Calculated properties

Crystal	Symmetry	System	Functional	Result
hexagonal Zr$_3$V$_2$Ge$_3$	P6$_3$/mcm, no. 193	point defect $\mathrm{Zr_{i}}^{0}$, 32-atom supercell	PBEsol	density of states within about 0.4 eV of the Fermi energy 0.625 states/eV per atom
monoclinic NiPtBi$_2$O$_8$	P2/m, no. 10	-	LDA	density of states within about 0.4 eV of the Fermi energy 0.416 states/eV per atom; spin polarization ratio near the Fermi energy -20.72 %; max. atomic spin moment m$_s$ 1.031 μB
rhombohedral K$_4$PtP$_2$	R$\bar{3}$m, no. 166	point defect $\mathrm{Pt_{P}}^{0}$, 28-atom supercell	r²SCAN	density of states within about 0.4 eV of the Fermi energy 0.712 states/eV per atom
hexagonal Mg$_2$Cu$_3$P	P6$_3$/mmc, no. 194	-	r2SCAN-L	density of states within about 0.4 eV of the Fermi energy 0.220 states/eV per atom